Simulation summary

a-SiO2 (4.1 OH/nm²), band of the Si-O stretch of OH bonded to Si (mixed with the motion of the slab's own bonds; bend of OH bonded to Si; the higher in wavenumber of 2 such; 2 modes per cell) at the reacting site before the step O-H* + O-SiMe2(NMe2)* → (O)2SiMe2* + HNMe2 (earlier: SiMe2(NMe2)2 binds at O-H and loses NMe2 as HNMe2), 1.5 nm² surface cell; rev-vdW-DF2 (remark: such values missed their lab check in r2SCAN+rVV10; one small patch, and a learned potential made the glass); mean harmonic wavenumber weighted by IR intensity 968 cm-1
gaseous MoO2FCl, name: chlorofluorodioxomolybdenum; CCSD(T)//ωB97X-D3(BJ) (remark: not checked against measurements); first vertical ionization energy 12.38 eV; adiabatic ionization energy 12.01 eV; electron affinity at the fixed neutral geometry 1.39 eV; electron affinity (adiabatic) 2.30 eV; first VDE of the corresponding monoanion 2.81 eV
InP(110) surface without adsorbates, reaction N (adatom) + P (top layer) → N (top layer) + P (adatom) (an adatom's exchange into the top layer), 1.47 nm² supercell; rev-vdW-DF2//r²SCAN+rVV10 (remark: not checked against measurements; its electronic state is in doubt); activation barrier from an intermediate 1.75 eV; backward barrier from an intermediate 1.46 eV
the reaction Ti(C2H5)I3* + H* → TiI3* + C2H6* on Al-terminated Al3Ti(110); rev-vdW-DF2; stretched Ti-C bond length in the TS geometry (bond breaking) 2.35 Å; C-H separation at the saddle point for the nascent bond 1.53 Å; imaginary frequency of the transition state (magnitude, rigid slab) 762 cm-1; net QTAIM charge on the adsorbate in the transition state -1.40 e; E_ZPE(TS) − E_ZPE(IS) -0.01 eV